Calculated properties

compound  symmetry  method  remark  bulk modulus B [GPa]
AlNiRuMn  F-43m  PBEsol  -  205
InPt2Sc3  P4/mmm  PBEsol  -  90
Zn4CaSi3  P4/mmm  PBEsol  -  80
Al3Ag4MgCa2  P-4m2  PBEsol  -  60
RhSbS3  P21/m  rVV10  -  43
InCs2Cl5  I4mm  HSE06  -  9
AlRu4Ta3  R-3m  MACE-MPA-0 (machine-learned potential)  -  253
NiWTi2  Cmmm  r²SCAN  doubtful: the cells may be in different spin or electronic states, so their differences needn't come from the stated change  180